[GLLB-SC] B3N2P (No. 119), +2% equibiaxial strain in (100), other strain components zero: calculated smallest valence-to-conduction band gap at the same k-point = 2.221 eV
[GGA-PBEsol] rock-salt NaBr (Fm-3m): K0 = 23 GPa; vs measured: bulk modulus 19.9 GPa (298 K)